First-principles data

Calculations on SbS₈Cl₃ (P1̄) with r²SCAN+rVV10 yield a ⟨V_Bader⟩(Sb) of 21.5 Å^3, a ⟨V_Bader⟩(S) of 24.9 Å^3 and a ⟨V_Bader⟩(Cl) of 31.1 Å^3.
With DFT-r2SCAN, we obtain for SrMoCoP₂ (I4̄m2) a formation energy per atom of -0.77 eV atom⁻¹.
Calculations on BiSc5Te4 (Immm) with r²SCAN+rVV10 yield a second-order elastic constant C44 of 20.0 GPa, a second-order elastic constant C55 of 74.1 GPa and a second-order elastic constant C66 of 20.2 GPa.
Calculations on ZrTiCSb (P3̄m1) with DFT-r2SCAN yield a NN Ti–C separation of 2.21 Å, a NN Zr–C separation of 2.30 Å and a NN Ti–Sb separation of 2.88 Å.
Calculations on U₂Cu₄As₅ (I4/mmm) with DFT-r2SCAN yield a (ρλ)_max (worst transport axis) of 130 ×10⁻¹⁶ Ω m².
With DFT-r2SCAN, we obtain for K₂RaNb₂O₇ (I4/mmm) a density-of-states mass of conduction electrons of 1.4 m_0, a NC (300 K) of 4e+19 cm⁻³, an energy offset of the second conduction band from the first of 0.03 eV, a hole eff. mass of 2.3 m_0, a mdh* of 5.1 m_0 and a valence band effective density of states Nv at room temperature of 2.9e+20 cm⁻³.
With r²SCAN+rVV10, we obtain for Rb₂FeGaSe₄ (Fddd) a calculated minimum vertical gap between the valence and conduction bands of 1.34 eV.
Calculations on La₄As₂PSe (P2/m) with r²SCAN+rVV10 yield a second-order elastic constant C44 of 61.0 GPa, a second-order elastic constant C55 of 60.9 GPa, a second-order elastic constant C66 of 45.9 GPa, a second-order elastic constant C15 of -21.7 GPa, a second-order elastic constant C25 of 21.3 GPa and a second-order elastic constant C35 of -0.2 GPa.
With DFT-r2SCAN, we obtain for AgHgF4 (I4/mcm) a magnetic moment of 0.00 μB per atom.
Calculations on HoAgSe₂ (P2₁2₁2₁) with DFT-HSE06 (remark: 4f levels left out) yield a calculated minimum vertical gap between the valence and conduction bands of 2.02 eV.
With DFT-r2SCAN, we obtain for La₃AgAl₃Ge₂ (P6̄2m) a volume-normalised absorption cross-section of a small spherical particle in water over 400–700 nm of 12 μm²/μm³ and a volume-normalised absorption cross-section of a small spherical particle in water over 700–1350 nm of 3.7 μm²/μm³.
With r²SCAN+rVV10 shifted to the HSE06 gap, we obtain for Rb4AgCl6 (P4/mnc) a refractive index perpendicular to the c axis at 589 nm of 2.21 and an index of refraction along c at a wavelength of 589 nm of 2.04.
With r²SCAN+rVV10, we obtain for CaSb (P6₃/mmc) a cell volume per atom of 32.0 Å³ per atom.
As measured, Cd4SiSe6 (Cc) has a density of 5.5591 g/cm³ (α, monoclinic, X-ray density, X-ray diffraction). With r²SCAN+rVV10, we obtain for Cd₄SiSe₆ (Cc) an energy above the convex hull of 0.0 meV atom⁻¹, an E_coh of 3.08 eV atom⁻¹ and a crystallographic density Dx of 5.52 g/cm^3.
Calculations on Fr2ZnGe (Cmcm) with DFT-r2SCAN yield an energy separation ΔE to the next valence band of 0.86 eV.
With r²SCAN+U, we obtain for Na2PbNiF8 (Cmmm) a formation energy per atom of -2.45 eV atom⁻¹.